Calculated properties

Calculations on the recoil ejection of Mo from the surface of N-modified Mo(100) (5.1 N nm⁻² added to the bare surface) (Mo kicked along the outward surface normal with 7.589 eV, bonded by 9 Mo-Mo and 2 Mo-N bonds, 0.44 Å beneath the topmost atom, 0.79 nm² supercell, T = 0 K, single trajectory) with r2SCAN molecular dynamics yield a local magnetic moment in the atomic spheres of the Mo at 188.15 fs of 4.52 Bohr magnetons and a local magnetic moment in the atomic spheres of the Mo at 261.13 fs of 4.55 Bohr magnetons.